[BLYP] Ca2Zn3 (space group Immm): DOS within ~0.2 eV of E_F = 0.599 states/eV per atom
[r²SCAN] SrTl, (110) film, about 8 Å thick, with Mg for the outermost Sr: work function φ = 3.7 eV
[r²SCAN+D3(BJ)] ordered AlP0.25As0.75 (space group Pmn2_1), neutral arsenic vacancy (site 3 of 3), 32-atom simulation cell (remark: doubtful): total spin magnetic moment of the cell = 0.500 μB, maximum local spin moment = 0.071 μB
[HISS] Al5InAs6 (aluminum indium arsenide) (space group P31m): directionally averaged hole effective mass (harmonic mean) = 0.298 m_e, ΔE_mix vs. P63mc InAs and P63mc AlAs = 2.676 meV atom⁻¹
[r²SCAN] Pd3Ag13 intermetallic (space group Amm2), gold on the silver site (site 4 of 7), 1 of 26 replaced: substitutional energy = -0.2 eV
[vdW-DF] Sc3RhCo2 intermetallic (space group P4/mmm) (remark: doubtful): DOS within ~0.2 eV of E_F = 0.409 states/eV per atom
[MS-PBEl] ordered MoVS3.5Se0.5 (space group P1), phosphorus on the sulfur site (site 1 of 7), 1 of 14 replaced (remark: doubtful: it includes the strain energy of another functional's geometry): substitutional energy = 1.5 eV
[r²SCAN+SOC] La2YSb2 (space group P4/mbm), neutral C interstitial, 30-atom cell: DOS within ~0.4 eV of E_F = 0.692 states/eV per atom